Simulation summary

CaCuSn2 (Cmcm, no. 63)
functional: r2SCAN
minimum copper–tin bond distance d_min: 2.71 Å
minimum calcium–copper bond distance d_min: 3.16 Å